Calculated properties

Compound	Symmetry	Method	Result
VFeCs2O5	Imma	DFT-r2SCAN	magnetization M 0.0 μ_B/atom
Na3MgVO5	C2/m	DFT-HSE06	theoretical minimum vertical gap between the valence and conduction bands 3.43 eV